First-principles data

- Mn<sub>2</sub>SO<sub>4</sub> (P2/c), in the Zn<sub>2</sub>SO<sub>4</sub> lattice: revPBE (remark: doubtful: so small a gap may close between the k-points) theoretical band gap 0.07 eV
- SnGe<sub>3</sub>O<sub>8</sub> (Cmmm), ε_[010] = +1.2%, uniaxial: HSE06@PBE theoretical band gap 2.92 eV